{"formula": "Mo2AsP", "sg": "Imm2", "xc": "r²SCAN", "density [g/cm³]": 8.069, "mean distance to the nearest neighbour [Å]": 2.480, "lattice constant a [Å]": 3.269, "lattice constant b [Å]": 3.272, "lattice constant c [Å]": 11.46, "mean distance from the Mo site to its 6 nearest neighbours [Å]": 2.507}
{"formula": "strontium zinc oxide", "sg": "Pnma", "case": "12 GPa", "xc": "PBEsol", "lowest optical phonon at the zone centre (negative if imaginary) [cm⁻¹]": 56.48}